Computed values

PBE+D3 gives Cs$_{2}$PbZnBr$_{6}$ (I4/m, No. 87) (remark: doubtful) a hole effective mass m$_{h}$* harmonically averaged over directions of 0.727 m_0.